Calculated properties

formula & space group & theory & result \\
\hline
Sr4IrZn3 & Pmm2 & PBEsol & bulk elastic modulus 32 GPa \\
ZrNiGe2 & Cmcm & r²SCAN & calculated density 7.67 g/cm^3; signed distance to the hull of all other phases (positive above) 156 meV atom⁻¹; E$_{coh}$ 5.01 eV per atom; total DOS at the Fermi energy 0.29 per eV per atom \\
SrLaPt & Pmmn & r2SCAN+rVV10 & atomic volume 36.6 Å^3/atom \\
Ca3Ga2O6 & I4/mmm & PBEsol & magnetic moment per atom 0.00 μB/atom \\